| Formula | Symmetry | Case | Method | Remark | Total energy referenced to the ferromagnetically initialised calculation [meV per V atom] |
|---|---|---|---|---|---|
| Mg2ScV | Pmmm, orthorhombic | no spin | GGA-PBEsol | doubtful: it includes the strain energy of another functional's geometry | 311.3 |
| NbWV2S8 | P-6m2, hexagonal | no spin | DFT-LDA | doubtful: it includes the strain energy of another functional's geometry | -13.68 |
| VTaO4 | I-4m2, tetragonal | spins alternating (101) planes | r2SCAN meta-GGA | doubtful: it includes the strain energy of another functional's geometry | 101.3 |
| SbVS4 | P-6m2, hexagonal | spins alternating (0001) planes | DFT-LDA | doubtful: it includes the strain energy of another functional's geometry | 0.73 |
| spinel Mg2VO4 | - | spins alternating (001) planes | revPBE | doubtful: it includes the strain energy of another functional's geometry | 29.69 |
| VO2 | Imma, orthorhombic | no spin | DFT-LDA | doubtful: it includes the strain energy of another functional's geometry | 57.73 |
| VNbO4 | Cmmm | spins alternating (110) planes | r2SCAN meta-GGA | doubtful: it includes the strain energy of another functional's geometry | -10.87 |
| tetragonal PbVO3 | - | no spin | LDA+U | doubtful | 592.8 |
| LiVF4 | I41/a, tetragonal | no spin | GGA-PBEsol | - | 906.3 |
| WVSe2Te2 | P-6m2, hexagonal | no spin | LDA+U | - | 257.4 |
| LiLaVAs2 | Pmmm, orthorhombic | spins alternating (010) planes | WC | doubtful: it includes the strain energy of another functional's geometry | -182.7 |
| BaVSe3 | P63/mmc, hexagonal | no spin | DFT-LDA | doubtful: it includes the strain energy of another functional's geometry | 22.30 |
| HfNbV2O8 | C2/m, monoclinic | no spin | GGA-PBE | - | 349.2 |
| VAlO3 | R3c, rhombohedral | no spin | GGA-PBEsol | doubtful: it includes the strain energy of another functional's geometry | 511.5 |
| W2V2Se3Te5 | P3m1 | no spin | GGA-PBEsol | doubtful: it includes the strain energy of another functional's geometry | 42.94 |
| alpha-VSO5 | - | no spin | GGA-PBEsol | - | 362.6 |
| Tl2VCS | P-6m2 | no spin | GGA-PBE | doubtful: it includes the strain energy of another functional's geometry | 29.35 |
| HfVO4 | P21, monoclinic | spins alternating (010) planes | LDA+U | doubtful: it includes the strain energy of another functional's geometry | 2.27 |
| WVO4 | Pmma, orthorhombic | no spin | RPBE | doubtful: it includes the strain energy of another functional's geometry | 271.9 |
| In2V2O3S3 | C2, monoclinic | spins alternating (100) planes | PBE+U | doubtful: it includes the strain energy of another functional's geometry | -9.34 |
| VTaSe4 | P-6m2, hexagonal | no spin | vdW-DF-cx | doubtful: it includes the strain energy of another functional's geometry | 71.61 |
| BiVS4 | P-6m2, hexagonal | no spin | MS2 | doubtful: it includes the strain energy of another functional's geometry | 247.3 |
| HfV2O6 | C222, orthorhombic | spins alternating (110) planes | rSCAN | doubtful: it includes the strain energy of another functional's geometry | 139.9 |
| V2STe2 | P-6m2, hexagonal | no spin | TPSS | doubtful: it includes the strain energy of another functional's geometry | 109.7 |